DFT results

With DFT-LDA, we obtain for tetragonal InTl<sub>2</sub>SbS<sub>4</sub> [No. 121] a volume of 25.7 Å³/atom.

Calculations on trigonal S [No. 152] with r2SCAN+D3(BJ)-ATM yield an average electron effective mass of 1.37 m_0.